## film of cubic Cu(100) on tetragonal BaSrTi2O6(110) [perovskite (100)]
r2SCAN+rVV10 results
remark: this method failed a lab check: work of separation
work of separation (WoS): 1.36 J m⁻²

## film of trigonal PtTe2(0001) on trigonal Mg4Nb2O9(0001)
r2SCAN+rVV10 results
remark: this method failed a lab check: work of separation
work of separation (WoS): 0.434 J m⁻²